First-principles data

crystal & space group & system & method & remark & result \\
\hline
Co4N & Pm-3m & spins ferromagnetic & r2SCAN+rVV10 & - & computed E$_g$ 0.00 eV \\
LiIrAl$_2$ & Fm$\bar{3}$m, no. 225 & - & PBE & - & average DOS within approximately ±0.2 eV of the Fermi level 0.392 states/eV per atom; mean Fermi velocity ⟨v$_F$⟩ 7.603 10⁵ m/s; intraband plasma frequency ω$_p$ (isotropic average) 7.016 eV; (ρλ)_avg over directions 8.545 10⁻¹⁶ Ω m² \\
WMo$_3$S$_6$Se$_2$ & Cm, no. 8 & - & r2SCAN+D3(BJ) & - & min. Se–1NN distance 2.520 Å; longest Se bond length in the first coordination shell 2.527 Å \\
WTe2 & - & sheet, +2% biaxial strain in its plane & PW91 & - & average DOS within approximately ±0.2 eV of the Fermi level 0.147 states/eV per atom \\
Cs4InVP4 & I222 & +6.75% shear strain between [010] and [100] & r2SCAN0 & doubtful: the step to a band edge, which was taken from another method's bands, may not hold here & computed E$_g$ (direct) 2.260 eV \\
ordered Sn$_{0.25}$Ge$_{0.375}$Si$_{0.375}$ & Pm, no. 6 & -2.4% (001) biaxial strain & r2SCAN & - & cell parameter a 6.944 Å; lattice parameter b 4.007 Å; c-axis lattice parameter 7.182 Å; crystallographic density D$_x$ 4.736 g/cc; average nearest-neighbor distance ⟨d$_{NN}$⟩ 2.427 Å; min. Sn–1NN distance 2.509 Å \\
FeWSn$_2$ & P2$_1$, no. 4 & +1.6% (010) biaxial strain & PBEsol & - & total magnetic moment per atom 0.52 μB per atom \\
Ga$_2$NAs & P$\bar{4}$m2, no. 115 & - & PBE & - & enthalpy of formation -0.14 eV per atom \\
Y$_2$Ni$_3$P$_5$ & Ibam, no. 72 & - & PBE & - & largest local spin magnetic moment μ$_{spin}$ 0.000 Bohr magnetons \\
ordered Ga$_{0.625}$Al$_{0.375}$N & Cm, no. 8 & uniaxial strain ∥ [001]: +1.5%, transverse dimensions constant & GLLB-SC & - & reciprocal of the direction-averaged inverse hole effective mass 0.553 mₑ \\
ordered Sb$_2$S$_{1.5}$Se$_{1.5}$ & Pm, no. 6 & uniaxial [010] strain of +1% & LDA & - & effective mass of electrons 0.38 mₑ \\
Ge$_6$S$_5$Se & P$\bar{3}$m1, no. 164 & - & PBEsol & - & volume per atom 19.4 Å3/atom \\
MoRh & R-3m & +2% biaxial strain in the (0001) plane, other dimensions held & PBE & - & average DOS within approximately ±0.2 eV of the Fermi level 0.990 states/eV per atom; mean Fermi velocity ⟨v$_F$⟩ 5.541 10⁵ m/s; E$_{strain}$ 22.20 meV/atom; mean biaxial stress (tension positive) 11.33 GPa \\
TiSiC$_2$ & P3m1, no. 156 & cell parameters taken from HfSiC$_2$ & PBE & without LO-TO splitting & highest phonon wavenumber at q = 0 (without LO–TO splitting) 702 cm^-1 \\
CoNi$_2$Ge$_6$ & I4/mmm, no. 139 & - & LDA & - & volume per atom 14.5 Å3/atom \\
Nb4Co2B & Fd-3m & - & PBE & - & cell parameter a 11.81 Å \\